Simulation summary

- Hf4N5 (I4/m), spin-orbit: if heavy: Eliashberg theory (on r2SCAN's linear response, with PBEsol's spin-orbit correction) r2SCAN-based isotropic Migdal–Eliashberg critical temperature corrected for spin-orbit interaction where applicable 7.0 K, anisotropic Eliashberg Tc (r2SCAN, with any spin-orbit correction) 8.7 K, total EPC strength 0.84, logarithmic average phonon frequency ω_log 17.2 meV, Sommerfeld coefficient γ (r2SCAN, SOC-corrected where applicable) 6.33 mJ/(mol K²), clean-limit London penetration depth (r2SCAN, with any spin-orbit correction) 72 nm
- Cu5AgBe4 (P4mm), spin-orbit: if heavy: isotropic Eliashberg theory in r2SCAN r2SCAN-based isotropic Migdal–Eliashberg critical temperature corrected for spin-orbit interaction where applicable 0.0 K
- ScZrTc4 (F-43m), spin-orbit: if heavy: isotropic Eliashberg theory in r2SCAN r2SCAN-based isotropic Migdal–Eliashberg critical temperature corrected for spin-orbit interaction where applicable 19.8 K
- hcp zirconium: isotropic Eliashberg theory in r2SCAN r2SCAN-based isotropic Migdal–Eliashberg critical temperature corrected for spin-orbit interaction where applicable 1.4 K
- K3Ag (C2/m), spin-orbit: if heavy: isotropic Eliashberg theory in r2SCAN r2SCAN-based isotropic Migdal–Eliashberg critical temperature corrected for spin-orbit interaction where applicable 0.0 K
- LiPdGe (P63/mmc), spin-orbit: if heavy: isotropic Eliashberg theory in r2SCAN r2SCAN-based isotropic Migdal–Eliashberg critical temperature corrected for spin-orbit interaction where applicable 4.3 K
- Ca2Pt3In (R-3m), spin-orbit: if heavy: Eliashberg theory (on r2SCAN's linear response, with PBEsol's spin-orbit correction) r2SCAN-based isotropic Migdal–Eliashberg critical temperature corrected for spin-orbit interaction where applicable 0.0 K, anisotropic Eliashberg Tc (r2SCAN, with any spin-orbit correction) 0.0 K, λep (r2SCAN, with any SOC correction) 0.36, r2SCAN logarithmically averaged phonon energy ħω_log, with the spin-orbit coupling correction if any 10.9 meV, Sommerfeld coefficient γ (r2SCAN, SOC-corrected where applicable) 9.02 mJ/(mol K²), λ⟨ω²⟩ (r2SCAN, with any SOC correction) 61 meV²
- LiTi4N5 (I4/m), spin-orbit: if heavy: isotropic Eliashberg theory in r2SCAN r2SCAN-based isotropic Migdal–Eliashberg critical temperature corrected for spin-orbit interaction where applicable 5.7 K
- Nb3W (Fm-3m), spin-orbit: if heavy: Eliashberg theory (on r2SCAN's linear response, with PBEsol's spin-orbit correction) r2SCAN-based isotropic Migdal–Eliashberg critical temperature corrected for spin-orbit interaction where applicable 5.5 K, anisotropic Eliashberg Tc (r2SCAN, with any spin-orbit correction) 5.7 K, λep (r2SCAN, with any SOC correction) 0.78, r2SCAN logarithmically averaged phonon energy ħω_log, with the spin-orbit coupling correction if any 14.6 meV, Sommerfeld coefficient γ (r2SCAN, SOC-corrected where applicable) 17.49 mJ/(mol K²), clean-limit London penetration depth (r2SCAN, with any spin-orbit correction) 31 nm
- VMo (Fd-3m), spin-orbit: if heavy: isotropic Eliashberg theory in r2SCAN r2SCAN-based isotropic Migdal–Eliashberg critical temperature corrected for spin-orbit interaction where applicable 0.2 K
- ScAsS (P3m1), spin-orbit: if heavy: isotropic Eliashberg theory in r2SCAN r2SCAN-based isotropic Migdal–Eliashberg critical temperature corrected for spin-orbit interaction where applicable 0.0 K
- Zr4NbN2 (I4/mmm), spin-orbit: if heavy: isotropic Eliashberg theory in r2SCAN r2SCAN-based isotropic Migdal–Eliashberg critical temperature corrected for spin-orbit interaction where applicable 11.4 K
- rock-salt VC (Fm-3m), spin-orbit: if heavy: isotropic Eliashberg theory in r2SCAN r2SCAN-based isotropic Migdal–Eliashberg critical temperature corrected for spin-orbit interaction where applicable 18.1 K
- Nb5NiAl2 (I4/mcm), spin-orbit: if heavy: isotropic Eliashberg theory in r2SCAN r2SCAN-based isotropic Migdal–Eliashberg critical temperature corrected for spin-orbit interaction where applicable 1.4 K
- MoTc2Ga (Fm-3m), spin-orbit: if heavy: isotropic Eliashberg theory in r2SCAN r2SCAN-based isotropic Migdal–Eliashberg critical temperature corrected for spin-orbit interaction where applicable 1.3 K
- Mg2AlN2 (P-3m1), spin-orbit: if heavy: isotropic Eliashberg theory in r2SCAN r2SCAN-based isotropic Migdal–Eliashberg critical temperature corrected for spin-orbit interaction where applicable 0.0 K
- Y3ON (C2/m), spin-orbit: if heavy: isotropic Eliashberg theory in r2SCAN r2SCAN-based isotropic Migdal–Eliashberg critical temperature corrected for spin-orbit interaction where applicable 0.3 K
- Y2NiBe2Si (Pmm2), spin-orbit: if heavy: isotropic Eliashberg theory in r2SCAN r2SCAN-based isotropic Migdal–Eliashberg critical temperature corrected for spin-orbit interaction where applicable 0.8 K
- MgTi4N5 (I4/m), spin-orbit: if heavy: isotropic Eliashberg theory in r2SCAN r2SCAN-based isotropic Migdal–Eliashberg critical temperature corrected for spin-orbit interaction where applicable 2.1 K
- Y3CN (Imm2), spin-orbit: if heavy: isotropic Eliashberg theory in r2SCAN r2SCAN-based isotropic Migdal–Eliashberg critical temperature corrected for spin-orbit interaction where applicable 0.0 K
- B2 LaMg, spin-orbit: if heavy: isotropic Eliashberg theory in r2SCAN r2SCAN-based isotropic Migdal–Eliashberg critical temperature corrected for spin-orbit interaction where applicable 1.7 K
- ScZr2 (P6/mmm), spin-orbit: if heavy: isotropic Eliashberg theory in r2SCAN r2SCAN-based isotropic Migdal–Eliashberg critical temperature corrected for spin-orbit interaction where applicable 7.3 K
- Y2ZrBeB5 (P-6m2), spin-orbit: if heavy: isotropic Eliashberg theory in r2SCAN r2SCAN-based isotropic Migdal–Eliashberg critical temperature corrected for spin-orbit interaction where applicable 3.1 K
- C15 TaV2 (Fd-3m), spin-orbit: if heavy: Eliashberg theory (on r2SCAN's linear response, with PBEsol's spin-orbit correction) r2SCAN-based isotropic Migdal–Eliashberg critical temperature corrected for spin-orbit interaction where applicable 10.0 K, anisotropic Eliashberg Tc (r2SCAN, with any spin-orbit correction) 12.5 K, total EPC strength 0.89, logarithmic average phonon frequency ω_log 18.8 meV, Sommerfeld coefficient γ (r2SCAN, SOC-corrected where applicable) 22.77 mJ/(mol K²), clean-limit London penetration depth (r2SCAN, with any spin-orbit correction) 91 nm